First-principles data

compound, space group, case, theory, result
Ba2NH, P-3m1, "(11-20)-oriented surface, 7.7 Å thick film", WC, theoretical minimum direct band gap 0.680 eV
SnAlCuSe4, I-4, "Bi_{Sn} defect, 1/5 substitution", GAM, total spin magnetic moment of the cell 0.928 μ_B; maximum local spin moment 0.090 μ_B